Mn<sub>4</sub>AlSnC<sub>2</sub> (space group P-6m2, hexagonal); DFT-r2SCAN; occupation n_3d per Mn atom 5.6; manganese 3d band centre (filled states only, Fermi level at zero) -3.04 eV; occupation n_3p per Al atom 2.4; aluminum 3p band centre (filled states only, Fermi level at zero) -3.69 eV; occupation n_5s per Sn atom 1.5; tin 5s band centre (filled states only, Fermi level at zero) -8.01 eV
Ti<sub>2</sub>RhPtAl<sub>2</sub> (space group P-6m2, hexagonal); DFT-r2SCAN; electronic density of states N(E<sub>F</sub>) with SO coupling 0.58 per eV per atom; E<sub>coh</sub> (SOC) 5.37 eV atom⁻¹
Fr<sub>4</sub>HgSb<sub>2</sub> (space group R-3m, rhombohedral); r²SCAN+rVV10; occupation n_5d per Hg atom 9.9; DOS-weighted average of E − E<sub>VBM</sub> over occupied Hg 5d states -7.18 eV; occupation n_5s per Sb atom 1.8; DOS-weighted average of E − E<sub>VBM</sub> over occupied Sb 5s states -8.04 eV; occupation n_5p per Sb atom 4.5; DOS-weighted average of E − E<sub>VBM</sub> over occupied Sb 5p states -0.80 eV
TiCu<sub>2</sub>Au<sub>2</sub> (space group C2/m, monoclinic); DFT-r2SCAN; occupation n_3d per Ti atom 3.0; titanium 3d band centre (filled states only, Fermi level at zero) -2.56 eV; occupation n_3d per Cu atom 9.7; copper 3d band centre (filled states only, Fermi level at zero) -3.35 eV; occupation n_5d per Au atom 9.6; gold 5d band centre (filled states only, Fermi level at zero) -5.69 eV
TlCoOsO<sub>6</sub> (space group P312, trigonal); r²SCAN+U; atomic volume 11.7 A^3/atom
β-Mn2V2O7 (space group C2/m); r²SCAN+U; net spin moment 0.91 μ_B/atom
Cs<sub>3</sub>ScSb<sub>2</sub>Te<sub>6</sub> (space group C2/m, monoclinic); r²SCAN+rVV10; calculated VBM–CBM gap 1.45 eV
Ba(VO)<sub>2</sub>(PO<sub>4</sub>)<sub>2</sub> (space group P2<sub>1</sub>/c, monoclinic); r²SCAN+U; maximum sphere-projected spin moment 0.72 μ_B; energy by which the best altermagnetic configuration is favored over the best non-altermagnetic one -1.9 meV per magnetic atom
ScMg3Pt12 (space group P4/mmm); DFT-r2SCAN; EFG tensor eigenvalue V<sub>zz</sub> for Sc -0.10 ×10²¹ V/m²; scandium electric field gradient (EFG) asymmetry parameter 0.00; size of the Sc NMR quadrupolar coupling C<sub>Q</sub> 0.527 MHz; highest NQR transition frequency for Sc 0.113 MHz
H<sub>2</sub>ICl<sub>2</sub> (space group C2/c, monoclinic); r²SCAN+rVV10; atomic volume 26.0 A^3/atom
Pd<sub>3</sub>Bi (space group Pmmn, orthorhombic); DFT-r2SCAN; imaginary part of the dielectric constant due to interband transitions at 0.5 eV 58; imaginary part of the dielectric constant due to interband transitions at 0.75 eV 51; imaginary part of the dielectric constant due to interband transitions at 1 eV 46; imaginary part of the dielectric constant due to interband transitions at 1.25 eV 35; imaginary part of the dielectric constant due to interband transitions at 1.5 eV 23; imaginary part of the dielectric constant due to interband transitions at 2 eV 21
Dy4GaSbS9 (space group Aea2); r²SCAN shifted to the HSE06 gap; refractive index at 589 nm for light polarized along a 2.92; refractive index n<sub>b</sub> at 589 nm 2.85; refractive index along the c axis at 589 nm 2.76